Computed values

Compound & Symmetry & Theory & Result \\
\hline
Rb$_{5}$Au$_{2}$OCl & Immm & r²SCAN+rVV10 shifted to the HSE06 gap & computed absorption onset relative to the band gap 0.72 eV; lowest photon energy with direct absorption coefficient α$_{dir}$ ≥ 10 μm⁻¹ 2.98 eV; direct absorption coefficient at 589 nm 0.44 per μm; η$_{max}$ of an ideal 0.5 μm thick solar cell (direct transitions only) 12.0 % \\
Ba$_{3}$Bi$_{2}$S$_{7}$ & C2/m & r²SCAN+rVV10 & elastic shear modulus 20.2 GPa; Young's modulus E 51.1 GPa; Poisson's coefficient ν 0.26; density 5.05 g/cc; bulk modulus of elasticity 36.0 GPa; universal anisotropy factor A$_{U}$ 0.35 \\
UK3Br6 & P2_1/c & r²SCAN+U & U atomic magnetic moment μ(U) 2.78 μ_B \\
ScAgAu$_{2}$ & Pmmn & DFT (r2SCAN) & maximum ρλ over the transport axes 17.2 ×10⁻¹⁶ Ω m² \\
Mg$_{3}$Pd$_{2}$Sn$_{2}$ & C2/m & DFT (r2SCAN) & ⟨q$_{Bader}$⟩(Mg) 1.54 e; ⟨q$_{Bader}$⟩(Pd) -1.84 e; ⟨q$_{Bader}$⟩(Sn) -0.46 e \\
Cs$_{4}$SrPb$_{3}$F$_{12}$ & Im-3m & hybrid DFT (HSE06) & computed band gap 4.59 eV \\
Fe$_{5}$Rh & Cmmm & DFT (r2SCAN) & Im ε$_{inter}$ at ħω = 0.5 eV 99; Im ε$_{inter}$ at ħω = 0.75 eV 52; Im ε$_{inter}$ at ħω = 1 eV 34; Im ε$_{inter}$ at ħω = 1.25 eV 27; Im ε$_{inter}$ at ħω = 1.5 eV 25; Im ε$_{inter}$ at ħω = 2 eV 22 \\
LiBeSb & P6$_{3}$mc & r²SCAN shifted to the HSE06 gap & refractive index perpendicular to the c axis at 589 nm 3.84; refractive index along the c axis at 589 nm 4.07 \\
CoNi$_{2}$Pt$_{9}$ & P4/mmm & DFT (r2SCAN) & maximum ρλ over the transport axes 7.92 ×10⁻¹⁶ Ω m²; spin polarization of the current 16 % \\
Ni$_{2}$ZnGa & Fm-3m & DFT (r2SCAN) & ε$_{1}$ at 633 nm -4.7; ε$_{2}$ at 633 nm 10 \\
ilmenite-type manganese metatitanate & - & r²SCAN+U & ⟨q$_{Bader}$⟩(Mn) 1.57 e; ⟨q$_{Bader}$⟩(Ti) 2.35 e; ⟨q$_{Bader}$⟩(O) -1.31 e \\
C$_{14}$H$_{16}$CdN$_{2}$O$_{6}$ & P2$_{1}$/c & r²SCAN+rVV10 & m*$_{DOS}$,h 4.1 m0; effective DOS N$_{v}$ (T = 300 K) 2.1e+20 cm^-3; E(VB) − E(VB−1) 0.02 eV \\
GaPdLaGe2 & I-4m2 & DFT (r2SCAN) & atomic volume 19.9 Å3/atom \\
rock salt americium(III) nitride & - & DFT (r2SCAN) & minimum Am–N interatomic distance 2.50 Å \\
UCs2I2Br4 & I4/mmm & r²SCAN+U & number of electrons in occupied 5p states per Cs atom 6.0; centroid of the occupied Cs 5p PDOS (E$_{VBM}$ = 0) -7.41 eV; number of electrons in occupied 6d states per U atom 2.3; number of electrons in occupied 5f states per U atom 2.8; centroid of the occupied U 5f PDOS (E$_{VBM}$ = 0) -0.66 eV; number of electrons in occupied 5p states per I atom 5.4 \\
Ca$_{2}$Rh$_{4}$IrB$_{4}$ & Fmmm & DFT (r2SCAN) & ε$_{1}$ at 633 nm -0.13; ε$_{2}$ at 633 nm 21 \\
CsKSnI$_{4}$ & I4mm & r²SCAN+rVV10 & number of electrons in occupied 5p states per Sn atom 1.8; number of electrons in occupied 5p states per I atom 5.5; centroid of the occupied I 5p PDOS (E$_{VBM}$ = 0) -2.59 eV \\
C$_{12}$H$_{8}$MnN$_{8}$ & P2$_{1}$ & r²SCAN+rVV10 shifted to the HSE06 gap & long-wavelength refractive index 1.87; high-frequency dielectric constant 3.49; RI at 589 nm 1.93; long-wavelength birefringence 0.241; birefringence (λ = 589 nm) 0.255; V-number 17 \\
Pb$_{3}$As$_{2}$Te$_{6}$ & R-3m & r²SCAN+rVV10 & E(VB) − E(VB−1) 0.18 eV \\
Ca$_{2}$Pd$_{3}$Sb & R-3m & DFT (r2SCAN) & Im ε$_{inter}$ at ħω = 0.5 eV 66; Im ε$_{inter}$ at ħω = 0.75 eV 51; Im ε$_{inter}$ at ħω = 1 eV 32; Im ε$_{inter}$ at ħω = 1.25 eV 22; Im ε$_{inter}$ at ħω = 1.5 eV 15; Im ε$_{inter}$ at ħω = 2 eV 12 \\
CsTlMnBr4 & P21/m & hybrid DFT (HSE06) & computed minimum direct band gap 4.46 eV; computed E$_{gap}$ with SO coupling 3.97 eV \\
Y3Pd2PtSn3 & P-62m & DFT (r2SCAN) & enthalpy of formation -1.04 eV per atom \\
Ni2HoSi2 & I4/mmm & DFT (r2SCAN) & bandwidth of hyperbolic dispersion 0.00 eV; mean interband ε″ (800–2500 nm) 28 \\
K$_{5}$InO$_{4}$ & Pmmn & DFT (r2SCAN) & ⟨q$_{Bader}$⟩(K) 0.80 e; ⟨q$_{Bader}$⟩(In) 1.65 e; ⟨q$_{Bader}$⟩(O) -1.41 e \\
C$_{18}$H$_{12}$Br$_{2}$F$_{4}$N$_{2}$ & P-1 & hybrid DFT (HSE06) & computed minimum direct band gap 4.21 eV; computed E$_{gap}$ with SO coupling 4.20 eV \\
ScRuIn & Cmcm & DFT (r2SCAN) & small-sphere absorption in water over the 400–700 nm range 12 μm²/μm³; small-sphere absorption in water over the 700–1350 nm range 4.3 μm²/μm³ \\
Y$_{3}$Ni$_{8}$Cu & R3m & DFT (r2SCAN) & atomic volume 14.2 Å3/atom \\
PdAu$_{3}$In$_{2}$ & C2/m & DFT (r2SCAN) & ε$_{1}$ at 633 nm -16; ε$_{2}$ at 633 nm 14 \\
Ca$_{2}$Pd$_{4}$AlGe$_{3}$ & P-4m2 & DFT (r2SCAN) & bandwidth of hyperbolic dispersion 0.00 eV; mean interband ε″ (800–2500 nm) 39 \\
Ir3Ga4 & R-3m & DFT (r2SCAN) & elastic shear modulus 61.8 GPa; Young's modulus E 168 GPa; Poisson's coefficient ν 0.36; density 13.5 g/cc; bulk modulus of elasticity 201 GPa; universal anisotropy factor A$_{U}$ 0.43 \\
NbW3 & P4/mmm & DFT (r2SCAN) & Nb 4d projected DOS at the Fermi level (states/eV per Nb atom) 0.26; W 5d projected DOS at the Fermi level (states/eV per W atom) 0.30 \\
AuPS4 & P-1 & r²SCAN + SOC & valence-band spin splitting Δ$_{v}$ 0.00 meV; spin-splitting coefficient α$_{VB}$ 0.00 eV Å; SOC-induced conduction-band spin splitting 0.00 meV; spin-splitting coefficient α$_{CB}$ 0.00 eV Å \\